cubic magnesium oxide (MgO) [Fm-3m, #225], phosphorus incorporated on the oxygen sublattice, charge state -1 by HSE06 => on-site force constant of P (in any direction) 24.4 eV/Å²
wurtzite AlN [P6₃mc, #186], phosphorus incorporated on the aluminum sublattice, q = -2, with off-site relaxation of the phosphorus atom by r²SCAN => on-site force constant of P (softest direction) 12.7 eV/Å², on-site force constant of P (intermediate direction) 13.4 eV/Å², on-site force constant of P (stiffest direction) 18.2 eV/Å²